First-principles data

Off-center Cl on Os's site in OsSi (space group Pm-3m) was studied in RPBE + defect scattering theory (remark: not checked against measurements; spin-orbit coupling would change it), where its residual resistivity per atomic percent in the dilute limit equals 22.3 μΩ cm per at.%.
Within PBEsol + defect scattering theory, interstitial C (C_i) in AlPd (space group P2_13, #198) (remark: not checked against measurements) is found to have a residual resistivity per atomic percent in the dilute limit of 37.8 μΩ cm per at.%.
Within r2SCAN + defect scattering theory, Si-site Al (Al_Si) in vanadium disilicide (VSi2) (space group P6_222, #180) (remark: not checked against measurements; only the initial slope, as a whole at.% may add far less) is found to have an orientationally averaged specific residual resistivity (dilute limit) of 9.32 μΩ cm per at.%, a dilute-limit defect resistivity per at.% for current along a of 11.6 μΩ cm per at.% and a specific residual resistivity along the c axis (dilute limit) of 4.76 μΩ cm per at.%.
Interstitial Cl (Cl_i) in titanium disilicide (TiSi2) (space group Fddd, #70) (lattice parameters ordered a < b < c) was studied in r2SCAN + defect scattering theory (remark: not checked against measurements; a host atom left its site as it relaxed), where its orientationally averaged specific residual resistivity (dilute limit) equals 31.0 μΩ cm per at.%, its dilute-limit defect resistivity per at.% for current along a equals 28.6 μΩ cm per at.%, its specific residual resistivity along the b axis (dilute limit) equals 31.9 μΩ cm per at.% and its specific residual resistivity along the c axis (dilute limit) equals 32.5 μΩ cm per at.%.
Within RPBE + defect scattering theory, Nb at a substitutional site (Nb_W) in tungsten (W) (space group Im-3m, #229) (remark: spin-orbit coupling would change it) is found to have a residual resistivity per atomic percent in the dilute limit of 0.326 μΩ cm per at.%.
Within PBEsol + defect scattering theory, Rh on Ta's site in Ta (space group Im-3m) is found to have a residual resistivity per atomic percent in the dilute limit of 2.18 μΩ cm per at.%.
Within RPBE + defect scattering theory, Si-site B (B_Si) in cobalt disilicide (CoSi2) (space group Fm-3m, #225) (remark: not checked against measurements) is found to have a residual resistivity per atomic percent in the dilute limit of 20.4 μΩ cm per at.%.
Interstitial Cl in W5Si3 (space group I4/mcm) was studied in LAK + defect scattering theory (remark: not checked against measurements; a host atom left its site as it relaxed; spin-orbit coupling would change it), where its orientationally averaged specific residual resistivity (dilute limit) equals 72.5 μΩ cm per at.%.
Al vacancy in Ru2Al3 (space group I4/mmm) (the 2a Al site) was studied in r2SCAN + defect scattering theory (remark: not checked against measurements), where its orientationally averaged specific residual resistivity (dilute limit) equals 26.0 μΩ cm per at.%, its dilute-limit defect resistivity per at.% for current along a equals 11.2 μΩ cm per at.% and its specific residual resistivity along the c axis (dilute limit) equals 55.4 μΩ cm per at.%.
Within PBEsol + defect scattering theory, Br at a substitutional site (Br_Mo) in molybdenum (Mo) (space group Im-3m, #229) is found to have a residual resistivity per atomic percent in the dilute limit of 7.56 μΩ cm per at.%.
S substituting for Au in an off-center position in gold (Au) (space group Fm-3m, #225) was studied in PBEsol + defect scattering theory, where its residual resistivity per atomic percent in the dilute limit equals 10.6 μΩ cm per at.%.
Within PBEsol + defect scattering theory, a native Pd interstitial (Pd_i) in palladium monosilicide (PdSi) (space group Pnma, #62) (remark: not checked against measurements) is found to have an orientationally averaged specific residual resistivity (dilute limit) of 8.07 μΩ cm per at.%.
A Lu monovacancy (V_Lu) in lutetium monosilicide (LuSi) (space group Cmcm, #63) was studied in RPBE + defect scattering theory (remark: not checked against measurements), where its orientationally averaged specific residual resistivity (dilute limit) equals 41.0 μΩ cm per at.%.
Al on Si's site in NiSi (space group Pnma) was studied in RPBE + defect scattering theory (remark: not checked against measurements), where its orientationally averaged specific residual resistivity (dilute limit) equals 1.75 μΩ cm per at.%.
Within r2SCAN + defect scattering theory, Cu on Al's site in RuAl (space group Pm-3m) (remark: not checked against measurements) is found to have a residual resistivity per atomic percent in the dilute limit of 6.02 μΩ cm per at.%.
Within LAK + defect scattering theory, Ni-site Ti (Ti_Ni) in dinickel silicide (Ni2Si) (space group Pnma, #62) (Wyckoff 4c site of Ni, shortest interatomic distance 2.32 Å (to Si)) (remark: not checked against measurements) is found to have an orientationally averaged specific residual resistivity (dilute limit) of 42.3 μΩ cm per at.%.